Simulation summary

a single Al adatom at a B step (with a triangular microfacet) of Cu(111) by transition-state theory on PBEsol with r2SCAN+rVV10's prefactor (remark: the same calculation in r2SCAN+rVV10 missed its lab check on barriers; the adatom is metastable, as it's lower once it enters or rearranges the surface) → interlayer mass-transport rate per path, hopping mechanism, downward, at 25 °C 7500 s⁻¹, interlayer mass-transport rate per path, hopping mechanism, downward, at 100 °C 410000 s⁻¹, interlayer mass-transport rate per path, hopping mechanism, downward, at 250 °C 4e+07 s⁻¹, interlayer mass-transport rate per path, hopping mechanism, downward, at 400 °C 5.1e+08 s⁻¹